{"compound": "Fe3PtCo", "space_group": "P4mm", "method": "GGA-PBEsol", "remark": "doubtful", "formation energy per atom [eV/atom]": -0.07}
{"compound": "rhombohedral In5PAs4", "space_group": "No. 160", "method": "PBE0", "calculated VBM–CBM gap [eV]": 0.92}
{"compound": "tetragonal Co6ZnGeC2", "space_group": "No. 123", "system": "-1.6% biaxial strain in the (001) plane", "method": "GGA-PBEsol", "DOS near EF (about ±0.2 eV) [states/eV per atom]": 0.581}
{"compound": "orthorhombic Cs2Ba2Cl3Br3", "space_group": "No. 25", "method": "optB88-vdW", "electron band mass [m0]": 0.43}
{"compound": "rhombohedral ZrTi4N5", "space_group": "No. 166", "system": "+1% uniaxial strain along [0001]", "method": "GGA-PBEsol", "calculated VBM–CBM gap [eV]": 0.00}
{"compound": "orthorhombic CdZnSeTe", "space_group": "No. 25", "system": "+1% biaxial strain in the (001) plane", "method": "PET-MAD-S 1.6 (machine-learned potential)", "lowest q = 0 optical phonon frequency ν_opt (minus sign if imaginary) [cm⁻¹]": 48.24}
{"compound": "Pd2CoNiO4", "space_group": "P2/m", "system": "-1.5% uniaxial strain along [001]", "method": "PET-OMat-S (machine-learned potential)", "cell volume per atom [Å3/atom]": 10.9}
{"compound": "tetragonal YNi2Ga2C", "space_group": "No. 139", "method": "vdW-DF-C09", "remark": "doubtful: it includes the strain energy of another functional's geometry", "formation energy per atom [eV/atom]": -0.21}